Simulation summary

Ca3AgAu2PSb2 (space group Pm) / GGA-PBEsol / enthalpy of mixing ΔH_mix from the P-6 end members Ca3Ag3PSb2 and Ca3Au3PSb2 0.064 meV atom⁻¹